formula  symmetry  system  theory  remark  bulk modulus K [GPa]
SSbSc  P4/nmm  -  PET-OMat-S (machine-learned potential)  -  72
Sc4SiGe3  Cm  -  PBEsol  -  101
CoLiSnTi  F$\bar{4}$3m  -  r2SCAN  -  135
Nb6Pt7  R-3m  -  PBEsol  -  254
CoFe$_2$Ni$_3$Pt$_2$  Pmmm  -  MACE-MPA-0 (machine-learned potential)  -  208
AgH$_4$Li$_3$Se$_4$  P2  -  PET-OMAD-S (machine-learned potential)  doubtful: it relaxed to a cell whose proportions differ from the given one's by over 8%  19
As$_2$Sc$_3$Se  P$\bar{3}$m1  on the lattice of Sc3As2S  r2SCAN  -  106
CoMnZn$_4$  Immm  -  MACE-MPA-0 (machine-learned potential)  -  111